| Formula | Symmetry | System | Theory | Remark | Result | experiment |
|---|---|---|---|---|---|---|
| AsBaO$_6$SbSr | Cm | - | DFT (PBEsol) | - | shear modulus (Hill average) 52.04 GPa; Young's modulus (Hill average) 136.6 GPa; Poisson's ratio (Hill average) 0.312; longitudinal speed of sound in a polycrystal 5.506 km/s; transverse speed of sound in a polycrystal 2.876 km/s | - |
| Hf-Nb-Pt compound Hf$_2$NbPt | Fm$\bar{3}$m | - | WC | - | formation energy -0.51 eV/atom | - |
| Li2LaAlO4 | I-42m | +0.8% biaxial strain in the (110) plane | hybrid DFT (HSE06) | - | theoretical band gap 6.56 eV | - |
| ordered CaHf$_{0.5}$Zr$_{1.5}$Ir$_2$ | C222 | - | DFT (r2SCAN) | - | density 9.691 g/cm³; mean distance to the nearest neighbour 2.784 Å; lattice constant a 6.356 Å; lattice constant b 11.04 Å; lattice constant c 6.357 Å; mean distance from Hf to its 4 nearest neighbours 2.680 Å | - |
| Ba-Cu-Al compound BaCu$_2$Al | R$\bar{3}$m | - | vdW-DF2 | - | formation energy -0.36 eV/atom | - |
| Gd3YO4F4 | Cm | - | SevenNet-0 (machine-learned potential) | - | volume 14.0 Å³/atom | - |
| barium calcium oxide BaCa$_2$O$_3$ | Immm | - | DFT (LDA) | doubtful | electron effective mass 0.55 m_e | - |
| Ba2SrCa3As6 | R32 | - | HISS | - | electron effective mass 0.21 m_e | - |
| indium aluminum phosphide In$_6$AlP$_7$ | I$\bar{4}$m2 | - | hybrid DFT (HSE06) | - | theoretical band gap 1.65 eV | - |
| CGe$_3$Pb$_4$ | P$\bar{4}$m2 | -3% biaxial strain in the (001) plane | DFT (PBEsol) | - | density of states within about 0.2 eV of the Fermi level 0.223 states/eV per atom; energy relative to the unstrained cell 9.155 meV/atom; mean in-plane stress, positive in tension -1.885 GPa | - |
| Ga4Se3S | P63mc | +2.4% biaxial strain in the (0001) plane | HSE06+D3(BJ) | - | lowest optical phonon at the zone centre (negative if imaginary) 15.36 cm⁻¹ | - |
| rubidium iron selenide RbFeSe$_2$ | C2/c | - | hybrid DFT (HSE06) | - | largest spin moment on one atom 3.736 μB | ordered moment = 2.66 μB (for Fe, moment perpendicular to chain) |
| Bi$_3$Ga$_5$InP$_3$ | P3m1 | - | MACE-MPA-0 (machine-learned potential) | - | bulk modulus 42 GPa | - |
| strontium silver tin phosphide Sr$_3$Ag$_2$Sn$_2$P$_4$ | P$\bar{3}$m1 | - | optB88-vdW | doubtful: it includes the strain energy of another functional's geometry | formation energy -0.55 eV/atom | - |
| calcium thorium sulfide Ca$_2$ThS$_4$ | Cmmm | -1.5% uniaxial strain along [001] | WC | - | theoretical smallest direct gap 2.497 eV | - |
| ordered Cd$_{0.25}$Zn$_{0.75}$Se$_{0.5}$Te$_{0.5}$ | Cm | +3.6% biaxial strain in the (001) plane | AM05 | - | theoretical band gap 0.38 eV | - |